{"compound": "amorphous InGaZnO4 of low density (5.53 g/cm³)", "system": "O atom (bonded to 2 In and 1 Ga; 2.88 Å from the defect) at an O vacancy with one H 2.2 Å away (charge -1; as H on metal; the missing O was bonded to 2 In and 1 Ga; the metals nearest to the vacant site are In at 1.4 Å, In at 1.9 Å, Ga at 2.9 Å, Zn at 3.0 Å and Ga at 3.1 Å)", "method": "HSE06 on r2SCAN geometries", "remark": "such values missed their lab check; a learned potential made the glass; it may ionize in a larger cell; metals trap two of the electrons, and in HSE06 such forms are almost never as stable as charge +1", "¹⁷O QCC (C_Q) [MHz]": 4.14}
{"compound": "gaseous SeBr4", "system": "name: selenium tetrabromide", "method": "binary-encounter-Bethe (BEB) theory on G0W0 levels//ωB97X-D3(BJ)", "remark": "not checked against measurements", "Maxwell-averaged electron ionisation rate coefficient ⟨σv⟩ at T_e = 2 eV [m³/s]": 9.1e-16, "Maxwell-averaged electron ionisation rate coefficient ⟨σv⟩ at T_e = 3 eV [m³/s]": 6.9e-15, "Maxwell-averaged electron ionisation rate coefficient ⟨σv⟩ at T_e = 5 eV [m³/s]": 4.1e-14, "Maxwell-averaged electron ionisation rate coefficient ⟨σv⟩ at T_e = 10 eV [m³/s]": 1.8e-13}
{"compound": "β-Si₃N₄(0001) with NH₂ and NH coverages of 6.0 and 6.0 nm⁻²", "system": "band of the N-H stretch of hydrogen-bonded NH2 bonded to Si (the lower in wavenumber of 2 such; one mode per cell) at the reacting site after the step N-Hf(NH2)(NMe2)2* + NH3 → N-Hf(NH2)2(NMe2)* + HNMe2 (earlier: Hf(NMe2)4 binds at N-H and loses NMe2 as HNMe2, then NH3 replaces the grafted group's NMe2 with NH2, releasing HNMe2), 1.5 nm² supercell", "method": "DFT-PBEsol", "remark": "not checked against measurements; another conformer than in r2SCAN+rVV10; the product may have lower forms; rough, from few k-points", "absolute IR intensity A per cell (E ∥ surface, both directions summed) [km/mol]": 340}
{"compound": "gaseous Ta(OEt)4", "system": "name: tetraethoxotantalum", "method": "binary-encounter-Bethe (BEB) theory on G0W0 levels//ωB97X-D3(BJ)", "remark": "not checked against measurements", "total ionisation cross section σ_ion for 50 eV electrons [Å²]": 34.2, "total ionisation cross section σ_ion for 70 eV electrons [Å²]": 36.6, "total ionisation cross section σ_ion for 100 eV electrons [Å²]": 36.0, "total ionisation cross section σ_ion for 200 eV electrons [Å²]": 29.0, "total ionisation cross section σ_ion for 500 eV electrons [Å²]": 17.3, "total ionisation cross section σ_ion for 1000 eV electrons [Å²]": 10.5}